Computed values

| Crystal | Space group | System | Theory | Remark | Result |
|---|---|---|---|---|---|
| C12H6Li2O4 (dilithium naphthalenedicarboxylate) | P2_1/c | hole transport | r2SCAN + spin-orbit coupling | - | Seebeck coefficient at 600 K (doping 1e+18 per cm³) 753 μV/K; Seebeck coefficient at 600 K (doping 1e+19 per cm³) 554 μV/K; Seebeck coefficient at 600 K (doping 1e+20 per cm³) 355 μV/K; Seebeck coefficient at 600 K (doping 1e+21 per cm³) 150 μV/K |
| CuAuTeSe3 | P2_1/m | hole transport | HSE06 + spin-orbit coupling | - | Seebeck coefficient at 600 K (doping 1e+18 per cm³) 180 μV/K; Seebeck coefficient at 600 K (doping 1e+19 per cm³) 316 μV/K; Seebeck coefficient at 600 K (doping 1e+20 per cm³) 151 μV/K; Seebeck coefficient at 600 K (doping 1e+21 per cm³) 75 μV/K |
| tetragonal lanthanum oxychloride | - | hole transport | r2SCAN + spin-orbit coupling | - | Seebeck coefficient at 600 K (doping 1e+18 per cm³) 824 μV/K; Seebeck coefficient at 600 K (doping 1e+19 per cm³) 626 μV/K; Seebeck coefficient at 600 K (doping 1e+20 per cm³) 429 μV/K; Seebeck coefficient at 600 K (doping 1e+21 per cm³) 236 μV/K |
| KC3O3 | Fddd | holes | r2SCAN + spin-orbit coupling | The undoped crystal's own electrons and holes change the coefficient by 10 μV/K or more up to 10¹⁸ per cm³ at 900 K, and the second set's often at heavier doping and lower temperature too. Those values hang on the gap, and on giving electrons and holes the same relaxation time. r2SCAN usually makes a gap too narrow. HSE06 gives these bands a gap of 1.79 eV; The holes are so heavy that they may hop rather than move in bands, which the calculation assumes | Seebeck coefficient at 600 K (doping 1e+18 per cm³) 769 μV/K; Seebeck coefficient at 600 K (doping 1e+19 per cm³) 570 μV/K; Seebeck coefficient at 600 K (doping 1e+20 per cm³) 372 μV/K; Seebeck coefficient at 600 K (doping 1e+21 per cm³) 170 μV/K |
| NH6AsO4 | I-42d | electrons | HSE06 + spin-orbit coupling | - | Seebeck coefficient at 600 K (doping 1e+18 per cm³) -500 μV/K; Seebeck coefficient at 600 K (doping 1e+19 per cm³) -304 μV/K; Seebeck coefficient at 600 K (doping 1e+20 per cm³) -129 μV/K |
| BaInAlF6 | P3m1 | hole transport | r2SCAN + spin-orbit coupling | - | Seebeck coefficient at 600 K (doping 1e+18 per cm³) 785 μV/K; Seebeck coefficient at 600 K (doping 1e+19 per cm³) 587 μV/K; Seebeck coefficient at 600 K (doping 1e+20 per cm³) 389 μV/K; Seebeck coefficient at 600 K (doping 1e+21 per cm³) 196 μV/K |
| ordered Mg0.25Zn0.75S | P-43m | hole transport | r2SCAN + spin-orbit coupling | - | Seebeck coefficient at 600 K (doping 1e+18 per cm³) 710 μV/K; Seebeck coefficient at 600 K (doping 1e+19 per cm³) 512 μV/K; Seebeck coefficient at 600 K (doping 1e+20 per cm³) 317 μV/K; Seebeck coefficient at 600 K (doping 1e+21 per cm³) 140 μV/K |
| AgTi2(PO4)3 (silver titanium phosphate) | R-3c | hole transport | HSE06 + spin-orbit coupling | - | Seebeck coefficient at 600 K (doping 1e+18 per cm³) 770 μV/K; Seebeck coefficient at 600 K (doping 1e+19 per cm³) 572 μV/K; Seebeck coefficient at 600 K (doping 1e+20 per cm³) 374 μV/K; Seebeck coefficient at 600 K (doping 1e+21 per cm³) 184 μV/K |